First-principles data

DFT-LDA gives the PtNiSi (110) surface in F-43m (slab thickness = 9.7 Å) (remark: doubtful: it includes the strain energy of another functional's geometry) a surface energy of 2.02 J/m2.
GGA-PBEsol predicts that the Mn3Ir (10-10) surface in P63/mmc (slab thickness = 8.8 Å) (remark: doubtful) has a surface energy of 3.16 J/m2.
GGA-PBEsol gives the CoNi2Cu2 (110) surface in I4/mmm (slab thickness = 3.5 Å) a surface energy of 2.34 J/m2.
vdW-DF2 predicts that the chalcopyrite InGaP2 (110) surface (slab thickness = 6.0 Å) (remark: doubtful: it includes the strain energy of another functional's geometry) has a surface energy of 0.68 J/m2.
CHGNet 0.3.0 (machine-learned potential) gives the L12 Fe3Ni (111) surface (slab thickness = 6.2 Å) a surface energy of 1.12 J/m2.
GGA-PBEsol predicts that the PtPdSi2 (100) surface in Pmn21 (slab thickness = 5.3 Å) has a surface energy of 1.67 J/m2.
r²SCAN gives the CrAu4 (110) surface in I4/m (slab thickness = 4.6 Å) (remark: doubtful: it includes the strain energy of another functional's geometry) a surface energy of 1.13 J/m2.
GGA-PBEsol gives the (001) surface of B20 CoSi in P213 (13.2 Å film) a surface energy of 2.26 J/m2.
PET-MAD-S 1.6 (machine-learned potential) predicts that the Cd2NF (11-20) surface in R-3m (slab thickness = 6.9 Å) has a surface energy of 1.05 J/m2.
Buckingham (force field) predicts that the (10-11) surface of TiO2 in P3121 (7.8 Å film) has a surface energy of 0.36 J/m2. Measurements on TiO2 (rutile, P42/mnm) find a mean surface energy of 2.2 J/m² (anhydrous surface).
PET-OMat-S (machine-learned potential) gives the CoWP (001) surface in Pnma (slab thickness = 10.0 Å) a surface energy of 2.32 J/m2.
PET-OMat-S (machine-learned potential) predicts that the Pd2AgSn2 (11-20) surface in P3m1 (slab thickness = 4.4 Å) has a surface energy of 0.73 J/m2.